According to HSE06, the (100) surface plane of orthorhombic SnCdCu2Se2S2 (space group Fmm2, no. 42) (outermost layer CdSnS2, subsurface Cu2Se2, from the bulk band edges) has an ionization potential (IP) of 5.37 eV.